- Ti4AuC2As in P-6m2, neutral C vacancy, 32-atom cell: r²SCAN average nearest-neighbor outward relaxation at the defect site 0.075 angstrom, maximum change in position of a host atom 0.095 angstrom
- Bi4Sb2SeTe8 in P3m1, neutral Bi vacancy (site 2 of 4), 45-atom cell: r2SCAN+D3(BJ) average nearest-neighbor outward relaxation at the defect site -0.056 angstrom, maximum change in position of a host atom 0.311 angstrom